| Compound | Case | Method | Remark | (+1/0) charge transition level above the a-InGaZnO4 VBM [eV] | (+1/0) charge transition level below the CBM of amorphous InGaZnO4 [eV] | (+1/0) charge transition level above the a-SiO2 VBM [eV] | (+1/0) charge transition level below the CBM of amorphous SiO2 [eV] | (0/-1) charge transition level above the a-InGaZnO4 VBM [eV] | (0/-1) charge transition level below the CBM of amorphous InGaZnO4 [eV] |
|---|---|---|---|---|---|---|---|---|---|
| Si-site In near the a-SiO2/a-InGaZnO4 interface | at a depth of 1.4 Å in amorphous SiO2 from interface 1, 4-fold coordinated by O | DFT-HSE06 | one site in one model; this method missed its lab check | 0.37 | 2.25 | 0.84 | 6.63 | 0.68 | 1.94 |